Calculated properties

Crystal	Case	Functional	Remark	Smallest-magnitude principal value of the ¹¹B hyperfine tensor [MHz]	¹¹B principal hyperfine component A2 (intermediate in magnitude) [MHz]	¹¹B hyperfine tensor eigenvalue of largest magnitude [MHz]	Core-polarization contribution to the ¹¹B isotropic hyperfine coupling constant [MHz]
zinc-blende boron nitride	(C_B + Hᵢ) complex, charge -1, spin 1/2, about Cs symmetry, nucleus: B with 4 N at 1.48 to 1.58 Å, 2.8 Å from the atom with the most spin, mean of 2 alike	hybrid DFT (HSE06)	this charge is never the stable one; in a test radical the isotropic part was over 25% off the all-electron value	-5.90	-8.92	-11.6	-0.05